Compound	Case	Method	Remark	Energy difference from the wurtzite film, E − E_film(wurtzite) [meV per formula unit]
indium-doped GaN, hexagonal BN-like polymorph with planarity enforced, 16.7% cation-site doping	in-plane cell vectors of the wurtzite phase's (0001) plane scaled by 0% biaxial strain, one special quasi-random Ga40In8N48 cell	r2SCAN+rVV10	not checked against measurements	552.3
layered hexagonal phase of GaN containing magnesium at 8.33% and titanium at 8.33% of the cation sites, constrained to stay flat	in-plane cell vectors of the wurtzite phase's (0001) plane scaled by 0% biaxial strain, one special quasi-random Ga40Mg4Ti4N48 cell	HSE06 on r2SCAN+rVV10 geometries	not checked against measurements	461.1